First-principles data

monoclinic Cd2Al2SiGeO8F2 in C2, -0.8% [010] uniaxial strain by PET-OMAD-S (machine-learned potential) -> volume per atom 10.9 Å^3/atom
rhombohedral Ta2V3W in R-3m by PET-OMAD-S (machine-learned potential) (remark: without LO-TO splitting) -> highest-frequency Γ mode without LO–TO splitting 394 cm⁻¹
orthorhombic YAuOS in Cmme, ε_biax = +2% in the (001) plane, all other strains zero by r2SCAN meta-GGA (remark: doubtful) -> hole effective mass mh* harmonically averaged over directions 0.391 mₑ
tetragonal Mn2CoInN in P4/mmm, ε_biax = +2% in the (001) plane, all other strains zero by DFT (PBEsol) -> mean nearest-neighbour distance 2.095 Å, d_min(Mn–first shell) 1.929 Å, distance from manganese to the furthest atom in its first coordination sphere 1.929 Å